Formula, Space group, Method, Result
Mg-Zr-Cu compound MgZr₂Cu₆, #191, r2SCAN, absorptive part of the interband relative permittivity at 3 eV 12; absorptive part of the interband relative permittivity at 5 eV 6.9
Sc3AuAl2, P4/mmm, r2SCAN, plasma energy 3.39 eV; rms Fermi velocity ⟨v_F²⟩^(1/2) 3.94 ×10⁵ m/s; figure of merit ρ0λ 17.8 ×10⁻¹⁶ Ω m²; lowest plasma frequency ωp 2.54 eV; largest principal value of ωp 3.74 eV; resistivity–mean free path product along the best axis 14.9 ×10⁻¹⁶ Ω m²
Sr4CaF10, I4/m, HSE06, computed Eg (direct) 9.19 eV; computed energy gap including spin-orbit interaction 9.06 eV
Fe₉Rh₃B₄ (iron rhodium boride), #6, r2SCAN, D(EF) 0.50 per eV per atom